Calculated properties

Crystal & Case & Functional & Remark & off-normal tilt of the molecular chains [deg] \\
\hline
bare rutile GeO2(110) & ordered monolayer of the thiol C18H38S (R-SH → RS* + H*, R = octadecyl, H* on a surface anion), 2.8 molecules per nm², 1 per cell & rev-vdW-DF2 & this kind of calculation missed its lab check; sensitive to the slab's thickness; such tilts were far too large & 61 \\
clean tantalum (110) surface & ordered monolayer of the thiol C11H24OS (R-SH → RS* + ½ H2, R = 11-hydroxyundecyl), 4.35 molecules per nm², 1 per cell & rev-vdW-DF2 & this kind of calculation missed its lab check; such tilts were far too large & 37 \\